Simulation summary

Mn3Se4 (P-1) / r2SCAN meta-GGA / energy of formation: -0.8 eV per atom
TiZr2B6 (P6/mmm) / r2SCAN meta-GGA / energy of formation: -1.1 eV per atom
AgTe3 (P21/c) / r2SCAN meta-GGA / energy of formation: 0.0 eV per atom
SBr5PO (P21/m) / r2SCAN+D4 / energy of formation: -0.5 eV per atom